thermal ALD of TiSi onto the Si-terminated TiSi(210) substrate (b < c < a axis convention) with an Ti(N(CH3)2)4 → SiCl4 → H2 cycle, doses: 10 Pa for 2 s then 100 Pa for 10 s then 100 Pa for 10 s, with 5 s purges
functional: a mean-field microkinetic model on rev-vdW-DF2 (worse than guessing on published processes)
remark: this model missed its lab check; growth from the precursor alone may be false; the model has no sink for the precursor's carbon, so any that stays limits growth; whether it grows is reversed if a metal atom can join or leave the film with one halogen; saturation is unsure, as dense layers rebuild the surface; unlimited, CVD-like growth from an endless supply of gas, off the film's composition, with solid TiC favoured
net Si atom uptake per ALD cycle at 200 °C: 0.22 atoms/nm²
net Ti atom uptake per ALD cycle at 200 °C: 0.37 atoms/nm²

amorphous oxide of Ga and Zn in the atomic ratio 1:1, O atom (neighbours Ga at 1.84 Å (which has 4 O), Zn at 1.93 Å (4 O), Zn at 2.12 Å (4 O), Zn at 2.20 Å (4 O)), defect-free, melt-quenched sample 8
functional: r2SCAN ΔSCF
remark: not checked against measurements; a learned potential made the glass
oxygen 1s core-level binding energy minus its mean value in the film without defects: 0.30 eV

non-crystalline TiSi2O6, one Cl2 molecule
functional: PBE0-D3(BJ) on r2SCAN+rVV10 geometries
remark: not checked against measurements; a learned potential made the glass; for the intact gas, which may also react with the glass; in some cells counted from a lower form of the glass
binding energy at the deepest site in the host (free gas as zero, negative if bound, median across 5 cells): -0.52 eV

a-HfO2 on a-In3GaZn2O8, Hf atom (bonded to 7 O at 2.05 to 2.52 Å; 4.7 Å from the defect's centre; 0.7 Å into the amorphous HfO2 from the interface) at an O vacancy with added H (charge +3; 1.1 Å into the amorphous In3GaZn2O8 from the interface) in a stack
functional: HSE06
remark: one small model of the interface; includes a wider rearrangement of the stack; atoms move off their sites; the passivant doesn't stay bonded at the defect
q_Hf (IAO, ground state): 1.55 e